Computed values

v2-sregTM gives Cd5Zn3La2 (C2, #5) a N(E) within ~0.2 eV of EF of 0.559 states/eV per atom.

LDA gives SnHfS4 (C2/m, #12) (+3% biaxial strain in the (100) plane, other dimensions held) a N(E) within ~0.2 eV of EF of 0.122 states/eV per atom.

PET-OMat-S (machine-learned potential) gives CuCo3Ru (R3m, #160) a single-crystal elastic constant C44 of 77.15 GPa, a polycrystalline Poisson's ratio ν (Hill average) of 0.290, a vL (polycrystal) of 5.700 km/s, a speed of sound (shear waves, polycrystal) of 3.099 km/s and an elastic Debye temperature θD of 451.6 K.

WC predicts that InHBr2 (I4/mcm) has a bulk modulus B of 19 GPa.

LDA predicts that Re2Ti2S7Te (Pm, #6) has a N(E) within ~0.4 eV of EF of 0.331 states/eV per atom.

r²SCAN predicts that Cd3Hg2S4Te (Imm2) has a heat of formation of -0.51 eV per atom.

r²SCAN gives Nb3TiCN3 (R3m, #160) (-4.5% biaxial strain in the (10-10) plane) a volume per atom of 10.1 Å³/atom.

DD-r²SCANH predicts that NbScSrBaO6 (R3, #146) has a calculated band-gap energy of 5.07 eV.

GGA-PBEsol predicts that PdHf2Si2 (C2/m, #12) (on the lattice of Hf2CoSi2) has a N(E) within ~0.2 eV of EF of 0.405 states/eV per atom.

SevenNet-0 (machine-learned potential) gives Sn4SrBa (P2/m, #10) (remark: without LO-TO splitting) an ω_max(Γ) of 137 cm^-1.

rev-vdW-DF2 predicts that CSe2 (R-3c) has an electron band mass of 1.53 mₑ.

GGA-PBEsol predicts that Sc2C (P-3m1, #164) (-1.5% biaxial strain in the (0001) plane) has a volume per atom of 17.0 Å³/atom.

SevenNet-l3i5 (machine-learned potential) gives Au6PdCr (C2/m, #12) a modulus of rigidity (Hill average) of 20.46 GPa, a VRH-averaged elastic modulus E of 58.52 GPa, a polycrystalline Poisson's ratio ν (Hill average) of 0.430, a vL (polycrystal) of 3.219 km/s, a speed of sound (shear waves, polycrystal) of 1.129 km/s and an elastic Debye temperature θD of 147.6 K.

GGA-PBEsol predicts that AlMo4Ti (C2/m, #12) (-0.75% uniaxial strain along [001]) has a volume per atom of 15.2 Å³/atom.

r²SCAN predicts that wolframite-type InVO4 (P2/c) (+2% biaxial strain in the (100) plane, other dimensions held) has an electron band mass of 2.06 mₑ.

r²SCAN gives Fe2MoCrAs4 (Pm, #6) a heat of formation of -0.18 eV per atom.